Computed values

r2SCAN gives a neutral Al interstitial in Hf4Nb2Al3C3 (C2/c, no. 15) (24-site supercell) a displacement d_max of the most displaced host atom of 0.633 angstrom.
r2SCAN gives a neutral missing Li atom (next to 4 Li and 4 Pd) in Li2PdSb (F-43m, no. 216) (32-site supercell) (remark: doubtful) a displacement d_max of the most displaced host atom of 0.278 angstrom.
r2SCAN gives a neutral W interstitial in HfWC (P31m, no. 157) (27-site supercell) a displacement d_max of the most displaced host atom of 1.510 angstrom.
r2SCAN predicts that a neutral Ag interstitial in Ag7Al (P-1) (24-atom cell) has a displacement d_max of the most displaced host atom of 2.115 angstrom.
r2SCAN gives a neutral B interstitial in Mg12PdIn3 (P4/mmm) (32-atom cell) a displacement d_max of the most displaced host atom of 0.979 angstrom.
r2SCAN gives a neutral Ru interstitial in Ru3Pd2Ni3Ge8 (Pm, no. 6) (32-site supercell) a displacement d_max of the most displaced host atom of 0.383 angstrom.
r2SCAN gives a neutral Zr-on-Cu antisite defect in Zr2CuP (Amm2, no. 38) (28-site supercell) a displacement d_max of the most displaced host atom of 0.163 angstrom.
r2SCAN predicts that a neutral Ag interstitial in AgAlO2 (I-42d) (32-atom cell) (remark: doubtful: the result may have an error that comes from the set-up or the analysis) has a displacement d_max of the most displaced host atom of 2.515 angstrom.
r2SCAN gives neutral B at an interstitial site in Hf2Ta3VC6 (C2/m, no. 12) (36-site supercell) a displacement d_max of the most displaced host atom of 0.551 angstrom.
r²SCAN+D3(BJ) predicts that neutral He at an interstitial site in SbSI (C2/m, no. 12) (36-site supercell) has a displacement d_max of the most displaced host atom of 0.222 angstrom.
r2SCAN gives neutral H at an interstitial site in La3ScO (Pm-3m, no. 221) (35-site supercell) a displacement d_max of the most displaced host atom of 0.095 angstrom.
r2SCAN predicts that neutral O at an interstitial site in SrMg6Au4 (P-6m2, no. 187) (33-site supercell) has a displacement d_max of the most displaced host atom of 0.316 angstrom.
r2SCAN gives a neutral Si interstitial in Mg3Y3PtSi2 (P-62m, no. 189) (27-site supercell) a displacement d_max of the most displaced host atom of 0.462 angstrom.
r2SCAN predicts that a neutral Li interstitial in CsLiHgF6 (P312, no. 149) (27-site supercell) has a displacement d_max of the most displaced host atom of 0.338 angstrom.
r2SCAN gives neutral H at an interstitial site in CaCu2Al (R-3m, no. 166) (32-site supercell) a displacement d_max of the most displaced host atom of 0.164 angstrom.
PBEsol predicts that a neutral Hg interstitial in β-Hg (32-site supercell) has a displacement d_max of the most displaced host atom of 0.803 angstrom.